Calculated properties

Crystal  System  Functional  Remark  Result
O vacancy with added NH near the interface of amorphous HfO2 on amorphous InGaZn4O7  0.6 Å into the amorphous InGaZn4O7 from interface 1  HISS  one site in one model; a metastable level in HSE06; the passivant doesn't stay bonded at the defect; includes a wider rearrangement of the stack; an unsure charge correction; its depth differs with its charge; the same calculation in HSE06 missed its lab check  E(+6/+5) − EV, with EV of amorphous InGaZn4O7 2.33 eV
V_O with 2 N substituting for 2 adjacent O, near the amorphous Al2O3/amorphous InGaZn4O7 interface  0.2 Å into the amorphous Al2O3 from interface 1  HSE  one site in one model; the glass itself may hold the carrier; includes a wider rearrangement of the stack; its depth differs with its charge; this method missed its lab check  E(+4/+3) − EV, with EV of amorphous InGaZn4O7 0.79 eV